Calculated properties

Formula; Case; Method; Remark; ¹⁷O quadrupole coupling constant (C_Q) [MHz]
amorphous InGaZnO4 of low density (4.75 g/cm³); O atom (bonded to 2 In, 1 Ga and 1 Zn at 1.88 to 2.31 Å), defect-free, quenched sample 2; LAK on r2SCAN geometries; "such values missed their lab check; a learned potential made the glass"; -2.23